First-principles data

When Al substituting for Cu at the metastable form of the Σ5 (310)[001] symmetric tilt grain boundary in θ-CuAl2 (substituting for Cu 3.0 Å from the boundary plane, one antisite atom per 0.91 nm²) is calculated with DFT-r2SCAN (remark: not checked against measurements), the segregation energy relative to a substitutional site in bulk CuAl2 (negative = favorable segregation) is -0.04 eV.